When stannite Ag₂ZnSiSe₄ ((001) biaxial strain, ε = -1%) is calculated with HSE06, the calculated electronic band gap is 1.4 eV.
When Zn₂HfPbO₆ in R3, No. 146 (at the lattice parameters of Zn₂HfSnO₆) is calculated with HSE06, the calculated electronic band gap is 2.7 eV.
We ran r2SCAN0 on AlSiO₃ in P3̄1m, No. 162 ((0001) biaxial strain, ε = +1.5%) and found that its calculated electronic band gap is 7.9 eV.
When ordered Cd₀.₅Zn₀.₅Te in P4̄m2, No. 115 (ε_[110] = +3%, uniaxial) is calculated with HSE06, the calculated electronic band gap is 1.7 eV.
When Cr2O3 (R-3c) is measured, the band gap is 3.4 eV. When chromium(III) oxide in Immm, No. 71 (parallel spins) is calculated with WC, the calculated electronic band gap is 0.0 eV.
When InSb₃S₂Te₄ in Pm, No. 6 is calculated with vdW-DF-C09, the calculated electronic band gap is 0.3 eV.
We ran r²SCAN on AlAuB₄ in P6/mmm, No. 191 (P = 9 GPa) and found that its calculated electronic band gap is 0.0 eV.
We ran MS0 on CaAu₂Sn₇ in I4/mmm, No. 139 (uniaxial [001] strain of +2.25%, laterally clamped) and found that its calculated electronic band gap is 0.0 eV.
When unstrained CoB (Pnma) is measured, the band gap is 0 eV (a metal, no gap). We ran PBEsol on cobalt monoboride in Pnma, No. 62 ((100) biaxial strain, ε = +0.75%) and found that its calculated electronic band gap is 0.0 eV.
We ran TM on Sr₆Al₂O in Fm3̄m, No. 225 and found that its calculated electronic band gap is 0.0 eV.
When Ba3Au2Zn2P4 in P-3m1 (at 4 GPa) is calculated with PBEsol, the calculated electronic band gap is 0.0 eV.
When SnPtSe4 in C2/m is calculated with TASK, the calculated electronic band gap is 1.0 eV.
When Ra2Sr2SiGe in P-4m2 is calculated with HSE12s, the calculated electronic band gap is 0.3 eV.
We ran M05 on Rb₂PbCd₂Se₄ in C2/m, No. 12 (P = 4 GPa) and found that its calculated electronic band gap is 2.9 eV.
As measured, unstrained ZnTe (zincblende, F-43m) has a band gap of 2.3 eV. We ran HSE06 on zinc telluride (+1.12% shear deformation between [110] and [001]) and found that its calculated electronic band gap is 2.1 eV.
We ran HSE06 on rhombohedral BiAlO₃ (ε_[112̄0] = +1.2%, uniaxial) and found that its calculated electronic band gap is 4.1 eV.
When LuCuBi2 in P4/nmm (on the lattice of LuCuSb2) is calculated with HSE06, the calculated electronic band gap is 0.0 eV.
When Ta₄Ni₃ in P6/mmm, No. 191 is calculated with HSE06, the calculated electronic band gap is 0.0 eV.
In experiments on unstrained CdSe (P63mc), the band gap is 1.74 eV (300 K). When wurtzite cadmium selenide in P6₃mc, No. 186 (ε_[11̄00] = -1.2%, uniaxial) is calculated with DD-r2SCANH, the calculated electronic band gap is 1.9 eV.
We ran PBEsol on corundum-type Mg₄Ta₂O₉ in P3̄c1, No. 165 ((112̄0) biaxial strain, ε = +2%) and found that its calculated electronic band gap is 4.2 eV.
When GdKSe₂ in R3̄m, No. 166 is calculated with HSE06, the calculated electronic band gap is 2.5 eV.
We ran r2SCAN+D3(BJ) on HfSn2PtS8 in P2/m (on the lattice of HfSn2PtSe8) and found that its calculated electronic band gap is 1.1 eV.
When HfWN₂ in P6̄, No. 174 ((101̄0) biaxial strain, ε = +0.8%) is calculated with HSE06, the calculated electronic band gap is 0.0 eV.
When Pd6SbTe2 in I4mm (-1% biaxial strain in the (001) plane) is calculated with r²SCAN, the calculated electronic band gap is 0.0 eV.
When MnFePd₂Ni₄ in P4/mmm, No. 123 (biaxially strained by +1% in the (001) plane, cell otherwise fixed) is calculated with optB88-vdW, the calculated electronic band gap is 0.0 eV.
When AlGaPbBr₆ in R3, No. 146 (ε_[112̄0] = -0.5%, uniaxial) is calculated with rev-vdW-DF2, the calculated electronic band gap is 2.6 eV.
We ran SOGGA on Mg₂TiNbIr₂Zn₂ in P4̄m2, No. 115 and found that its calculated electronic band gap is 0.0 eV.
We ran DD-PBE0 on Ba₂BiSbO₆ in R3̄, No. 148 and found that its calculated electronic band gap is 3.2 eV.
When SnWS2Se2 in P-3m1 is calculated with LDA, the calculated electronic band gap is 0.0 eV.
We ran HSE06 on Pb₄GeSe₃Te₂ in R3̄m, No. 166 (at the lattice parameters of Pb₄SnSe₃Te₂) and found that its calculated electronic band gap is 0.8 eV.
We ran PBEsol on Ba2Al2O5 in Immm and found that its calculated electronic band gap is 2.4 eV.
We ran HSE06 on monoclinic BaBiO3 in C2/m (+3% uniaxial strain along [001]) and found that its calculated electronic band gap is 1.0 eV.